Computed values

At the r2SCAN meta-GGA level, Sc4N3 [R-3m] shows a shear modulus μ of 89 GPa and a Young's modulus of 221 GPa. According to r2SCAN+rVV10, Ga₃SrGe [I4mm] has a shear modulus μ of 24 GPa and a Young's modulus of 64 GPa. According to r2SCAN meta-GGA, Sn₂Ga₂S₅ [Pna2₁] has a shear modulus μ of 17 GPa and a Young's modulus of 42 GPa. According to r2SCAN meta-GGA, ZnSrOTe [Cmcm] has a shear modulus μ of 29 GPa and a Young's modulus of 73 GPa. According to r2SCAN meta-GGA, Be₂Ta₃ [P4/mbm] has a shear modulus μ of 115 GPa. According to r2SCAN meta-GGA, ZrTaC2 [R-3m] has a shear modulus μ of 209 GPa and a Young's modulus of 503 GPa. According to r2SCAN meta-GGA, Sn₃Cu₂La₃ [Cmcm] has a shear modulus μ of 39 GPa and a Young's modulus of 97 GPa. According to r2SCAN meta-GGA, WTi [Cmmm] has a shear modulus μ of 55 GPa and a Young's modulus of 151 GPa. At the r2SCAN+rVV10 level, perovskite strontium cerate shows a shear modulus μ of 55 GPa and a Young's modulus of 144 GPa. At the r2SCAN meta-GGA level, BaSrMgWO6 [F-43m] shows a shear modulus μ of 87 GPa and a Young's modulus of 217 GPa. At the r2SCAN+U level, PdFeNi₂O₆ [R3] shows a shear modulus μ of 66 GPa and a Young's modulus of 178 GPa. At the r2SCAN meta-GGA level, ordered Hg₀.₂₅Zn₀.₇₅S [Pmn2₁] shows a shear modulus μ of 29 GPa and a Young's modulus of 76 GPa.